crystal, symmetry, functional, spin splitting of the valence band [meV], VB spin-splitting coefficient α [eV Å], spin splitting of the conduction band [meV], spin-splitting parameter α of the conduction band [eV Å]
K₆IBr₅, #12, r²SCAN + SOC, 0.00, 0.00, 0.00, 0.00